Computed values

monoclinic hafnia, Na-for-Hf substitution (Na_Hf), net spin 1 μB at charge 0 and 0 μB at charge -1, in a metastable form at charge 0
functional: DD-r2SCAN
remark: such values missed their lab check
effective phonon energy ħΩ in charge state 0, along the 0/-1 configuration coordinate: 29 meV
Franck–Condon relaxation energy in charge state -1 after a vertical transition from charge state 0: 1.52 eV
S_HR in charge state -1, from the geometry of charge state 0: 41
effective phonon energy ħΩ in charge state -1, along the 0/-1 configuration coordinate: 33 meV
spectral width of the emission at T = 0 K (e⁻ capture, initial q = 0): 0.57 eV